compound  space group  case  theory  average DOS within approximately ±0.2 eV of the Fermi level [states/eV per atom]  spin polarization P close to the Fermi level [%]  largest local spin magnetic moment μ_spin [μB]
Fe3Sn(0001) slab  No. 194  t_film = 4.3 Å  r2SCAN meta-GGA  0.804  -43.43  2.855